Calculated properties

| Formula | Symmetry | Functional | v$_{t}$ (polycrystal) [km/s] | Debye temperature (elastic) [K] |
|---|---|---|---|---|
| MgHg$_{2}$Cd$_{3}$S$_{3}$Te$_{3}$ | P31m | SevenNet-l3i5 (machine-learned potential) | 1.528 | 163.2 |
| VNi | P2$_{1}$/m | HSE06 hybrid DFT | 3.414 | 504.0 |
| Li$_{6}$Cl$_{2}$IBr$_{3}$ | P1 | PET-OMAD-S (machine-learned potential) | 1.494 | 173.8 |
| Sr$_{2}$CaMg$_{6}$N$_{6}$ | P-31m | PET-OMAD-S (machine-learned potential) | 4.589 | 627.3 |